Simulation summary

According to r²SCAN+U, SrCdCoF6 in P-31c has a distance between the nearest cobalt and fluorine atoms of 2.05 angstrom, a distance between the nearest cadmium and fluorine atoms of 2.23 angstrom and a distance between the nearest strontium and fluorine atoms of 2.44 angstrom.

At the r²SCAN level, La3Pt2Ag2Ge4 in Immm shows a distance between the nearest platinum and germanium atoms of 2.47 angstrom, a distance between the nearest silver and germanium atoms of 2.67 angstrom, a distance between the nearest lanthanum and platinum atoms of 3.24 angstrom and a distance between the nearest lanthanum and germanium atoms of 3.27 angstrom.

At the r²SCAN level, Sc2MgTi in P4/mmm shows a distance between the nearest scandium and titanium atoms of 3.02 angstrom and a distance between the nearest scandium and magnesium atoms of 3.23 angstrom.

At the r²SCAN level, MgRhF6 in P312 shows a distance between the nearest rhodium and fluorine atoms of 1.92 angstrom and a distance between the nearest magnesium and fluorine atoms of 2.00 angstrom.

According to r²SCAN, CoCuP in P4/nmm has a distance between the nearest cobalt and phosphorus atoms of 2.22 angstrom and a distance between the nearest copper and phosphorus atoms of 2.25 angstrom.

According to r²SCAN, WNiPt2 in Pmmm has a dNN(Pt–Pt) of 2.63 angstrom and a distance between the nearest tungsten and nickel atoms of 2.67 angstrom.

According to r²SCAN, Sr2MgWN4 in Pmmn has a distance between the nearest tungsten and nitrogen atoms of 1.86 angstrom, a distance between the nearest magnesium and nitrogen atoms of 2.06 angstrom and a distance between the nearest strontium and nitrogen atoms of 2.51 angstrom.

At the r²SCAN level, LaYPd4Sn2 in R-3m shows a distance between the nearest palladium and tin atoms of 2.78 angstrom, a distance between the nearest yttrium and palladium atoms of 2.80 angstrom and a distance between the nearest lanthanum and palladium atoms of 3.10 angstrom.

At the r²SCAN level, PdIn6Ge2 in P-62m shows a distance between the nearest indium and germanium atoms of 2.83 angstrom and a distance between the nearest palladium and indium atoms of 2.84 angstrom.

At the r²SCAN level, Sm3SbO7 in Cmcm shows a distance between the nearest antimony and oxygen atoms of 1.98 angstrom and a distance between the nearest samarium and oxygen atoms of 2.26 angstrom.

At the r²SCAN level, Zr2Pd2CuAgIn2 in P-4m2 shows a distance between the nearest zirconium and copper atoms of 2.81 angstrom, a distance between the nearest zirconium and palladium atoms of 2.81 angstrom, a distance between the nearest palladium and indium atoms of 2.83 angstrom and a distance between the nearest silver and indium atoms of 2.87 angstrom.

At the r²SCAN level, Ca3Pt3Ga in Cmcm shows a distance between the nearest platinum and gallium atoms of 2.54 angstrom, a dNN(Pt–Pt) of 2.67 angstrom and a distance between the nearest calcium and platinum atoms of 2.99 angstrom.

At the r²SCAN+rVV10 level, MoO(AsF6)F3 in P21/c shows a distance between the nearest molybdenum and oxygen atoms of 1.64 angstrom, a distance between the nearest arsenic and fluorine atoms of 1.71 angstrom and a distance between the nearest molybdenum and fluorine atoms of 1.80 angstrom.

At the r²SCAN level, Li4Pd3Si in R32 shows a distance between the nearest palladium and silicon atoms of 2.38 angstrom, a distance between the nearest lithium and palladium atoms of 2.56 angstrom and a dNN(Li–Li) of 2.60 angstrom.

At the r²SCAN level, ZrCo2SiB in I4mm shows a distance between the nearest cobalt and boron atoms of 2.07 angstrom, a distance between the nearest silicon and boron atoms of 2.18 angstrom and a distance between the nearest zirconium and cobalt atoms of 2.76 angstrom.

At the r²SCAN+rVV10 level, C2H2O4·2H2O in P21/c shows a distance between the nearest hydrogen and oxygen atoms of 0.97 angstrom and a distance between the nearest carbon and oxygen atoms of 1.22 angstrom.